Calculated properties

According to PET-OMat-S (machine-learned potential), orthorhombic Ti2CoRuPt2Al2 (#21) (remark: doubtful: it relaxed to a cell whose proportions differ from the given one's by over 8%) has a formation energy of -0.83 eV/atom.
At the r2SCAN level, cubic LiZrRhGe (#216) shows a formation energy of -0.83 eV/atom.
According to SevenNet-l3i5+D3(BJ) (machine-learned potential), monoclinic Cd2HfO4 (#12) has a formation energy of -2.08 eV/atom.
According to AM05, rhombohedral ordered Hg0.5Zn0.5Se (#160) has a formation energy of -0.42 eV/atom.